First-principles data

We ran r²SCAN molecular dynamics on the recoil ejection of S from the surface of GaAs(100)-(2×2), ending in As-S pairs (out-of-plane outward kick to S, recoil energy 7.263 eV, surface bonds 2 S-Ga and 1 S-As, 0.35 Å below the highest atom, 1.28 nm² cell, T 0 K, one MD run) and found that its force on S at 93.7 fs (positive back toward the surface) is 0.46 eV/Å, its force on S at 117.76 fs (positive back toward the surface) is 0.30 eV/Å and its force on S at 142.9 fs (positive back toward the surface) is 0.20 eV/Å.
When an interstitial Mn atom in OSG (SiCOH) with two methyl groups per three Si atoms (EF = (E_VBM + E_CBM)/2) is calculated with r²SCAN+rVV10 on r²SCAN geometries (remark: not checked against measurements; the glass is a bond-switching model; a higher charge may be more stable; no lower charge was tried), the energetically favoured charge state is 1 e.
We ran rev-vdW-DF2 on SiI2N(C(CH3)(NCH(CH3)2))(CH(CH3)2) adsorbed on Co/Si-terminated CoSi2(110) (remark: this method missed its lab check) and found that its ΔEf (references: CH4(g), NH3(g), SiH4(g), HI(g), H2(g)) is 2.71 eV.
When a shorted capacitor of tetragonal (P4mm) PbTiO3 (001) between Fe(001) electrodes (17 cation planes thick, ending in TiO2, bcc Fe strained to fit the film, abrupt single-domain model, at the interface that the polarization points toward) is calculated with r²SCAN+rVV10 (remark: not checked against measurements), the d_int (last cation plane of the film to first plane of the electrode) is 1.83 Å, the rumpling of the electrode's first atomic plane is 0.00 Å, the Bader charge per unit area of the electrode half nearer the interface is 1.57 e/nm², the mean magnetic moment in the electrode's first plane is 2.88 μB, the avg. Bader charge, outermost film O is -1.26 e and the maximum protrusion of film oxygen beyond the film's outermost cations is -0.16 Å.
When Sb at the Ti position in titanium nitride [Fm-3m, #225] is calculated with optB86b-vdW on r²SCAN geometries (remark: not checked against measurements), the defect formation energy of dissolved Sb, chemical potentials fixed by bulk Sb and bulk Ti is 8.16 eV.
We ran B3LYP-D4/C-PCM with no outer waters on aqueous [WO2(C2H3O2)(OH)(H2O)2] (distorted octahedral, singlet, ligand bound by 1 carboxyl O; ligand, in any protonation state: acetate) and found that its length of the bond between W and the carboxyl O of the ligand is 2.023 Å, its W–O(oxo) bond distance is 1.733 Å, its W–O(hydroxo) bond length is 1.916 Å, its distance from W to the nearest coordinated water oxygen is 2.292 Å and its length of the longest tungsten–water bond is 2.343 Å.
We ran DD-r²SCAN on the Pt interstitial in α-alumina (spin-polarized, total moment 1 μB at charge state +1 and 0 μB at charge state 0) (remark: other motions may carry the capture; one vibration describes it poorly; such barriers missed their lab check, and real ones can be far lower) and found that its nonradiative electron capture barrier in the Marcus approximation, charge state +1 before capture is 1.04 eV.
When a Si dangling bond (backed by two Si and one Ge) with added NH2 near the interface of HfO2/SiO2 on Si0.75Ge0.25(001) strained to Si (interface 1 (upper (001) face of Si0.75Ge0.25 under SiO2), 0.5 Å into Si0.75Ge0.25) is calculated with r2SCAN (remark: one site in one model; shallow levels aren't counted; a lower structure may be missing; its depth differs with its charge), the stable charge from the valence band maximum to the conduction band minimum of Si0.75Ge0.25 is 0.00 e.
When a free-standing (100) film of 6 cation layers cut from antipolar orthorhombic (Pbca) Hf0.5Zr0.5O2 (indexed on a 10.0 × 5.2 × 5.1 Å cell, Hf and Zr in alternate planes, with 2 NH3 taken up on each face per 27 Å² cell) is calculated with r²SCAN+rVV10 (remark: not checked against measurements), the surface stress σs parallel to the 5.06 Å side of the cell (+ tensile, − compressive) is -1.70 N/m, the surface stress component perpendicular to the 5.06 Å axis (positive in tension) is -0.69 N/m and the abs. shear surface stress (along the 5.06 Å cell axis) is 0.00 N/m.
When an O atom (neighbours Ga at 1.83 Å (which has 4 O), Ga at 1.88 Å (4 O), Zn at 2.03 Å (4 O)) in amorphous In-Ga-Zn oxide (In:Ga:Zn = 1:3:2) (defect-free, quenched sample 6, 1 eV broadening, energy scale calibrated to ZnO's measured peak) is calculated with r²SCAN with a full core hole (remark: not checked against measurements; a learned potential made the glass), the O K-edge σ_abs at peak 1 of 2 is 1.28 Mb and the O K-edge XANES peak height (absolute cross section, 2nd of 2 peaks) is 1.24 Mb.
We ran r²SCAN+rVV10//rev-vdW-DF2 on the reaction MoO2(acac)2* → MoO2(acac)* + acac* on Mo(110) precovered with 4.6 H per nm² (1.75 nm² cell, acac: acetylacetonate) (remark: the same calculation in rev-vdW-DF2 missed its lab check on clean surfaces' barriers; an adsorbed state may be short-lived; the barrier may be too high, as the path starts above the reactants' lowest state; only an estimate, as no saddle converged; further bonds break past the saddle) and found that its barrier height from the adsorbed reactant to the transition state is 1.12 eV.
When the ligand transfer Cl* + Si(CH3)3(NMe2) → NMe2* + SiCl(CH3)3, which hands NMe2 to a top Mg atom (originally bonded to 5 Cl) on MgCl2 surface with (10-14) orientation (A = 1.56 nm² per surface cell) is calculated with HSE06-D3(BJ)//r²SCAN+rVV10 (remark: r2SCAN+rVV10 missed its lab check on barriers; includes a rearrangement after desorption), the overall barrier including desorption (largest rise from any state to a later one) is 2.30 eV.